[rev-vdW-DF2] c-CCCCHCHCH/Ru(10-15) (remark: this method missed its lab check): formation energy (reference species: CH4(g), H2(g)) = 5.90 eV
[rev-vdW-DF2] IrCp(CO) adsorbed on Ir(111): shortest Ir(adsorbate)–Ir(surface) bond length = 2.58 Å, d_min(C–Ir), adsorbate C to surface Ir = 1.95 Å, longest Ir–C bond in the adsorbed species = 2.26 Å, longest C-C bond length in the adsorbate = 1.44 Å, d(C–O) in the adsorbate = 1.18 Å
[RPBE-D3//r2SCAN+rVV10] HfI4 adsorbed on OH-terminated amorphous SiO2 (4.1 OH nm⁻²), adsorbed as the whole molecule, 0.69 per square nanometre (remark: the same calculation in r2SCAN+rVV10 missed its lab check; one small patch, and a learned potential made the glass; the surface is metastable, as it has a lower form): binding energy to the surface (negative if bound) = -0.99 eV
[HISS] diamond cubic Si (#227), defect pair of a Bi substitutional and a Zn substitutional (BiSi–ZnSi), spin state with total moment 1 μB for defect charge 0 and 0 μB for defect charge -1 (remark: the carrier changes its orbital on the way; such barriers missed their lab check, and real ones can be far lower): Marcus barrier for electron capture in charge state 0 = 1.02 eV, Marcus barrier for hole capture in charge state -1 = 0.10 eV
[HSE06 on r2SCAN geometries] amorphous InGaZnO4, Ga atom (bonded to 4 O; to 5 O without the defect; 2.51 Å from the defect) at an O vacancy (charge 0; the missing O was bonded to 3 In and 1 Ga; nearest metals In at 1.9 Å, In at 2.0 Å, In at 2.5 Å, Ga at 2.5 Å and Ga at 2.9 Å) (remark: such values missed their lab check; a learned potential made the glass; the sign means little, as η is near 1): nuclear quadrupole coupling constant C_Q of ⁷¹Ga = -17.9 MHz
[transition-state theory on r2SCAN+rVV10] As/InAs(110) (single adatom, bare surface) (remark: this method missed its lab check on barriers; a lower route may have been missed): site-to-site jump frequency per path along the second-easiest direction at 25 °C = 1e-05 s⁻¹, site-to-site jump frequency per path along the second-easiest direction at 100 °C = 0.036 s⁻¹, site-to-site jump frequency per path along the second-easiest direction at 250 °C = 390 s⁻¹, site-to-site jump frequency per path along the second-easiest direction at 400 °C = 68000 s⁻¹
[r2SCAN meta-GGA] 4H-SiC (#186), Cr incorporated on the Si sublattice (CrSi), quasi-cubic Si site, spin moment 2 μB in charge state 0 and 3 μB in charge state -1 (remark: such energies were too low in their lab check): vertical optical emission energy, conduction band to defect, charge 0 before capture = 0.08 eV, E_abs for electron photoemission to the conduction band from q = -1 (vertical) = 0.75 eV, vertical emission energy for recombination of a valence band hole with the defect in charge state -1 = 1.86 eV, vertical photoionization energy for hole emission from charge state 0 = 2.53 eV
[transition-state theory on rev-vdW-DF2//r2SCAN+rVV10] amorphous HfO2 film surface with an areal OH density of 6.7/nm², reaction BuSH → SBu* + H* (by S-H scission; BuSH = butanethiol), lateral cell area 1.19 nm², under 10 Pa of gas (remark: this method missed its lab check on sticking probabilities; one patch of a glass that a learned potential made; with estimated vibrations): log10(k/s⁻¹) from the adsorbed state at 250 °C = 10.5
[r2SCAN+rVV10] hydroxylated α-Al2O3(0001), with 5.1 terminal OH and 5.1 bridging OH per nm², reaction O-H* + HfCl4 → O-HfCl3* + HCl (first ligand exchange), computational cell spanning 1.37 nm^2 (remark: charges from the smooth valence density): net Bader charge of the reacting H at the TS = 0.46 e, net Bader charge of the reacting Hf at the TS = 2.55 e, net Bader charge of the reacting Cl at the TS = -0.54 e
[PBE0-D3(BJ)/SMD//B3LYP-D4 with no outer waters and a literature proton hydration energy] the aqueous equilibrium [MoO(OH)3(H2O)] + Cl⁻ + H⁺ ⇌ [MoOCl(OH)2(H2O)2] (remark: not checked against measurements, and ωB97M-V/SMD's mean absolute error on binding constants is 8.1 log units): log10(Keq) at T = 25 °C = 9.2
[r2SCAN+rVV10] ZrO2:La,Nb (3.12 and 3.12 cat%, respectively) in the monoclinic P21/c phase, 0 GPa, Zr30LaNbO64 quasirandom supercell, single configuration: average effective coordination number of La = 6.7, mean bond distance of La to its bonded neighbours = 2.355 Å, average effective coordination number of Zr = 6.7, mean bond distance of Zr to its bonded neighbours = 2.144 Å, average effective coordination number of Nb = 6.4, mean bond distance of Nb to its bonded neighbours = 2.046 Å
[rev-vdW-DF2] WCl3 adsorbed on the W(110) surface (remark: this method missed its lab check; some starts fell apart, so it may be short-lived): ΔE_ads (negative for stable adsorption) = -5.78 eV, energy of formation from W(s), HCl(g) and H2(g) = -3.81 eV
[HSE06 on r2SCAN+rVV10 geometries] 8-cation-layer CeO2(110) slab (fluorite, Fm-3m) in vacuum, pristine surfaces, ε_biaxial = -2% (remark: not checked against measurements): surface energy per unit area (mean of both faces, relative to the equally strained crystal) = 1.16 J m⁻², energy relative to the bulk cubic (fluorite, Fm-3m) phase without strain = 374.5 meV per cation, energy of the equally strained crystal that it was cut from relative to the bulk cubic (fluorite, Fm-3m) phase without strain = 13.8 meV per cation, vacuum-level difference ΔE_vac between the two sides (absolute value) = 0.00 eV
[RPBE] Σ29 (730)[001] symmetric tilt grain boundary in bcc Mo (remark: not checked against measurements): separation work = 3.87 J m⁻²
[transition-state theory on r2SCAN+rVV10 with PBEsol's prefactor] isolated cobalt adatom on a two-layer pseudomorphic cobalt film on the (111) surface of copper (remark: not checked against measurements; the added element's arrangement is assumed; only a scale, as the barrier is under 3 kT): Γ_hop per path in the easiest direction at 25 °C = 1.9e+11 s⁻¹, Γ_hop per path in the easiest direction at 100 °C = 3.3e+11 s⁻¹, Γ_hop per path in the easiest direction at 250 °C = 6.1e+11 s⁻¹, Γ_hop per path in the easiest direction at 400 °C = 8.7e+11 s⁻¹
[r2SCAN meta-GGA] glassy In2O3, O atom (bonded to 4 In; 3.76 Å from the defect) at an O vacancy holding two H (charge +2; as one H on metal and a hydroxyl; the missing O was bonded to 4 In; nearest metals In at 2.0 Å, In at 2.1 Å, In at 2.7 Å, In at 2.8 Å and In at 3.8 Å) (remark: not checked against measurements; a learned potential made the glass; without the cell's charged background, about 0.2 eV higher per unit of positive charge; with the core hole its sign may differ): initial-state ΔBE(O 1s) vs. the O mean in the defect-free film = 0.07 eV, initial-state ΔBE(O 1s) vs. the same atom without the defect = 0.11 eV